Simulation summary

LuTaO4 [P-4m2] by r2SCAN → ΔH_f -3.33 eV per atom